NbMoPt₁₄ (space group P4/mmm) | DFT (r2SCAN) | lattice constant a 5.560 Å | lattice constant c 7.953 Å
Li₂RaGeSe₄ (space group I4̄2m) | PET-MAD-S 1.6 (machine-learned potential) | volume 27 Å³/atom
NdBi₂O₄I (space group P4/mmm) | PBEsol+SOC | density of states within about 0.4 eV of the Fermi level 0.620 states/eV per atom | largest spin moment on one atom 2.760 μB | largest orbital moment on one atom, in size 1.836 μB
BaGeAs₂O₈ (space group C2/m), neutral As-site vacancy, 36-atom cell | MGGAC | calculated widest gap near the Fermi level 1.983 eV | calculated gap between filled and empty levels 1.983 eV
LaFe₄Al₈ (space group I4/mmm), neutral Fe-site vacancy, 26-atom cell | DFT (r2SCAN) | density of states within about 0.4 eV of the Fermi level 0.496 states/eV per atom | spin polarisation near the Fermi level -36.82 % | net spin moment of the cell 14.05 μB | largest spin moment on one atom 2.409 μB
Y₃PdZn₃Si₂ (space group P6̄2m), (101̄0) surface plane, 17.6 Å film | hybrid DFT (HSE06) (remark: doubtful: it includes the strain energy of another functional's geometry) | surface energy 1.5 J/m2
LaHfSbO6 (space group P312), (11-20) surface, 8.1 Å film | DFT (PBEsol) | electron affinity 4.3 eV
Ag₆SnSb (space group P4/mmm), Pb substituting for Sn, 1 in 4 | AM05 (remark: doubtful: it includes the strain energy of another functional's geometry) | substitution energy 0.5 eV